With r2SCAN+rVV10, we obtain for the reaction ZnEt2 → ZnEt* + Et* (dissociative adsorption) on monolayer MoS2, with one top S in 16 missing (1.40 nm² cell) (remark: a structure isn't fully relaxed) a zero-point correction to ΔE_rxn, from the separated reactants to the product of -0.01 eV. With rev-vdW-DF2 on r2SCAN+rVV10 geometries, we obtain for the reaction Si-CH3 + CH3OH → Si-OCH3 + CH4 of one molecule with one Si-CH3 bond in hydrogenated amorphous silicon carbide (SiC:H) with 42% H (modelled as Si40C44H60) (at one 1.87 Å bond picked for a low transition state, with the attacked Si bonded to 1 H and 3 C, and the leaving C to 3 H and 1 Si at angles of 107°, 112° and 114° to the bond) (remark: the same calculation in r2SCAN+rVV10 missed its lab check on reaction energies; the glass is a bond-switching model) a final-state energy relative to the free reactant molecule and pristine glass (by-product in the gas phase, negative if exoergic) of -1.13 eV. With transition-state theory on HSE06-D3(BJ)//r2SCAN+rVV10 with a CCSD(T) cluster correction, we obtain for the reaction O-H* + BEt3 → O-BEt2* + C2H6 (first ligand exchange) on SiO2(101) (α-cristobalite, 4.9 single silanols/nm²) (1.63 nm² cell) (remark: r2SCAN+rVV10 missed its lab check on barriers) a log10 surface reaction rate constant (s⁻¹, from the adsorbed state, 100 °C) of -1.9, a log10 surface reaction rate constant (s⁻¹, from the adsorbed state, 200 °C) of 1.1, a log10 surface reaction rate constant (s⁻¹, from the adsorbed state, 300 °C) of 3.0 and a log10 surface reaction rate constant (s⁻¹, from the adsorbed state, 400 °C) of 4.3. With HSE06 (relaxed in HSE06), we obtain for F interstitial in amorphous In-Zn-O (In:Zn = 5:1) (remark: a learned potential made the glass; not checked against measurements; a lower hop is often missed; one hop doesn't show how mobile it is) a σ(Em,min) over sites, F single hop, q = -1 of 0.47 eV. With DFT (r2SCAN), we obtain for a near-interface V_In in a pseudomorphic In0.5Ga0.5As/InP(001) heterostructure (6.7 Å into the InP from interface 1, at a site bonded to 4 P) (remark: one site in one model; the defect moves or rebonds away from this site; not converged with the cell's size; the same calculation in HSE06 missed its lab check) a defect effective U parameter centered on charge state 0 of -0.02 eV, a defect effective U parameter centered on charge state -1 of -0.49 eV and a defect effective U parameter centered on charge state -2 of 0.22 eV. With DD-PBE0 on HSE06 geometries, we obtain for the Zn-Zn pair (Zn_Ga–Zn_Ga) in GaN (charge 0, spin 1, about Cs symmetry, nucleus: Ga with 4 N at 1.92 to 1.96 Å, 3.83 Å from the atom with the most spin) (remark: probably depends on the cell's size) a CQ(⁶⁹Ga) of -10.5 MHz and a spin-up minus spin-down electron count in the atom's Voronoi cell of -0.003 electrons. With hybrid DFT (HSE06), we obtain for W replacing Si near the interface of a SiO2 overlayer on Si3N4 (1.2 Å into the amorphous SiO2 from interface 2, at a site bonded to 1 N + 3 O) (remark: one site in one model; shallow levels aren't counted; includes a wider rearrangement of the stack) an equilibrium trap charge state with EF at Ev of a-Si3N4 of 1 e and a thermodynamically stable charge state for EF at the a-Si3N4 CBM of -2 e. Calculations on V–O bond cleavage in VO(OH)2-OVO(OH)2 (a cluster model of V2O5) by HF in aqueous solution (3 further explicit waters, etchant at 1 mol/L, a path on which the metal first binds the new group) with r2SCAN-D4/SMD//B3LYP-D4 (remark: this method missed its lab check; includes the metal's uptake of water; the metal may hold too few waters; forms with a further bridge, which can be much lower, were left out) yield a ΔG(separated reactants → reactant complex) at 25 °C of 29.0 kJ/mol, a G_rel of the 1st intermediate (intact bond, new metal-bound group other than H2O, T = 25 °C, referenced to separated reactants) of -9.5 kJ/mol, a ΔG‡(TS2, H transfer) measured from the separated reactants at 25 °C of 30.5 kJ/mol, a Gibbs free energy of the second intermediate (bond intact, new non-water ligand on the metal) relative to the separated reactants at 25 °C of 29.8 kJ/mol and a ΔG(separated reactants → V-O cleavage TS3) at 25 °C of 43.2 kJ/mol. With DFT (PBEsol), we obtain for Rh replacing C (Rh_C) in 4H-SiC (4H polytype, quasi-cubic (k) C site, charge -1, Rh relaxed off the site) (remark: from a small supercell, whose images affect the defect strongly) an on-site IFC of Rh (softest axis) of 18.5 eV/Å², an intermediate principal on-site spring constant k_mid of rhodium of 19.2 eV/Å² and an on-site force constant of Rh along the stiffest direction of 27.3 eV/Å². With RPBE//r2SCAN+rVV10, we obtain for the reaction OH* + H2O2 → OOH* + H2O (surface group's replacement) on amorphous InGaZnO4 with 6.9 OH per nm² (1.16 nm² cell) (remark: not checked against measurements; a higher saddle may lie on the way; one patch of a glass that a learned potential made) a transition-state energy above the adsorbed reactants of 0.47 eV, a transition-state energy relative to the separated reactants of 0.40 eV, a reverse barrier from the adsorbed products of 0.36 eV and a maximum rise in energy from any state to a later one on the full reaction and desorption profile of 0.47 eV. Calculations on AlH3(N(CH3)3)(ads) on Mo(110) at a preadsorbed Al coverage of 14.3 nm⁻² (1.12 nm² cell) with rev-vdW-DF2 yield a shortest bond from adsorbate Al to surface Al of 2.48 Å, a minimum bond length from adsorbed-species hydrogen to surface aluminum of 1.72 Å, an internal Al-N bond length of the adsorbate of 2.04 Å, a maximum C-N bond length within the adsorbate of 1.49 Å and a maximum Al-H bond length within the adsorbate of 1.85 Å. Calculations on the vacancy-Ti pair (V_Mg–Ti_Mg) in MgO (charge +1, spin 1/2, about Cs symmetry, nucleus: O with 6 Mg at 2.08 to 2.14 Å, 2.93 Å from the atom with the most spin) with DD-PBE0 on HSE06 geometries (remark: HSE06, which gave the structure, may spread the hole too far) yield a ¹⁷O isotropic hyperfine coupling constant of -3.38 MHz, a uniaxial hyperfine constant b of the oxygen-17 nucleus (A∥ = a + 2b) of -5.21 MHz, an eQV_zz/h at the ¹⁷O nucleus of -0.79 MHz and a spin-up minus spin-down electron count in the atom's Voronoi cell of 0.028 electrons.